Computed values

GaSe [C2/m], Va_Se, site 4i at 0.34 0 0.94 by r²SCAN+rVV10 with HSE06 band edges (remark: further charges may be stable) → (2+/0) transition level above the valence band 0.09 eV, (2+/0) transition level below the conduction band 2.07 eV, (0/1−) acceptor level above the valence band 1.50 eV, (0/1−) acceptor level below the conduction band 0.65 eV, (1−/2−) double acceptor level above the valence band 1.76 eV, (1−/2−) double acceptor level below the conduction band 0.40 eV